First-principles data

Task: estimate the PBEsol result for scandium phosphate (space group Cmcm).
Answer: G_H 61.24 GPa, E_VRH 151.9 GPa, isotropic Poisson ratio (VRH) 0.240, polycrystalline longitudinal elastic wave velocity v_l 7.378 km s⁻¹ and aggregate shear-wave velocity V_S 4.315 km s⁻¹

Task: estimate the r²SCAN+D3(BJ) result for 1T-platinum disulfide (space group P-3m1).
Answer: G_H 36.77 GPa, E_VRH 89.09 GPa, C11 215.9 GPa, C12 64.60 GPa and C13 27.53 GPa

Q: What does PBEsol give for AmCl2 (space group P21/c)?
A: The G_H is 11.47 GPa, the E_VRH is 29.42 GPa, the largest local spin magnetic moment μ_spin is 6.421 Bohr magnetons, the isotropic Poisson ratio (VRH) is 0.283, the polycrystalline longitudinal elastic wave velocity v_l is 2.397 km s⁻¹ and the aggregate shear-wave velocity V_S is 1.319 km s⁻¹.

Q: What does SevenNet-0 (machine-learned potential) give for In2Tl2Al3As7 (space group R3m)?
A: The G_H is 18.56 GPa, the E_VRH is 49.70 GPa, the C11 is 75.76 GPa, the C12 is 37.48 GPa, the C13 is 36.45 GPa and the C33 is 91.59 GPa.

Task: estimate the PET-OMAD-S (machine-learned potential) result for Sc2Ir (space group I4/mcm).
Answer: G_H 34.52 GPa, E_VRH 93.27 GPa, C11 153.1 GPa, C12 97.37 GPa, C13 60.24 GPa and C33 195.3 GPa

Q: What does PET-MAD-S 1.6+D3(BJ) (machine-learned potential) give for Fr3HI2 (space group P-3m1)?
A: The G_H is 4.45 GPa, the E_VRH is 11.24 GPa, the C11 is 12.75 GPa, the C12 is 5.31 GPa, the C13 is 4.93 GPa and the C33 is 14.99 GPa.

Q: What does PET-OMat-S (machine-learned potential) give for RhC6N6H3 (space group P-31m)?
A: The G_H is 22.01 GPa, the E_VRH is 57.59 GPa, the C11 is 68.17 GPa, the C12 is 26.09 GPa, the C13 is 62.98 GPa and the C33 is 109.3 GPa.

Q: What does PET-OMat-S (machine-learned potential) give for MnAl2 (space group P4/mmm)?
A: The G_H is 68.51 GPa, the E_VRH is 165.8 GPa, the C11 is 229.6 GPa, the C12 is 3.59 GPa, the C13 is 35.59 GPa and the C33 is 256.1 GPa.

Q: What does MACE-MPA-0 (machine-learned potential) give for CoPtPd2 (space group I-4m2)?
A: The G_H is 70.56 GPa, the E_VRH is 188.3 GPa, the C11 is 241.7 GPa, the C12 is 168.9 GPa, the C13 is 158.3 GPa and the C33 is 246.9 GPa.

Task: estimate the PET-OMat-S (machine-learned potential) result for CoMn3 (space group P4/nmm).
Answer: G_H 101.1 GPa, E_VRH 239.9 GPa, C11 312.5 GPa, C12 -20.19 GPa, C13 91.60 GPa and C33 195.9 GPa

Q: What does r2SCAN give for cesium tellurium bromide (space group Fm-3m) (in the Cs2TeI6 lattice)?
A: The G_H is 1.19 GPa, the E_VRH is 2.74 GPa, the C11 is 4.68 GPa, the C12 is -0.34 GPa and the C44 is 0.68 GPa.

Q: What does PET-MAD-S 1.6 (machine-learned potential) give for ScPd6Pb2 (space group P-62m)?
A: The G_H is 27.78 GPa, the E_VRH is 76.90 GPa, the C11 is 161.7 GPa, the C12 is 99.62 GPa, the C13 is 91.52 GPa and the C33 is 123.0 GPa.

Task: estimate the rev-vdW-DF2 result for HgClI (space group P21/m).
Answer: G_H 5.22 GPa, E_VRH 13.49 GPa and isotropic Poisson ratio (VRH) 0.293

Q: What does SevenNet-l3i5 (machine-learned potential) give for Nb3Cu5 (space group P4/mmm) (remark: doubtful: it relaxed to a cell whose proportions differ from the given one's by over 8%)?
A: The G_H is 45.01 GPa, the E_VRH is 123.5 GPa, the C11 is 221.7 GPa, the C12 is 114.7 GPa, the C13 is 137.4 GPa and the C33 is 225.0 GPa.

Task: estimate the SevenNet-l3i5 (machine-learned potential) result for TiFeAl (space group I4mm) (remark: doubtful: it relaxed to a cell whose proportions differ from the given one's by over 8%).
Answer: G_H 53.80 GPa, E_VRH 144.2 GPa, C11 181.8 GPa, C12 127.1 GPa, C13 122.7 GPa and C33 253.8 GPa

Task: estimate the PBEsol result for Rb3Cl2Br (space group P-3m1).
Answer: G_H 7.90 GPa, E_VRH 20.29 GPa, C11 25.74 GPa, C12 8.83 GPa and C13 12.56 GPa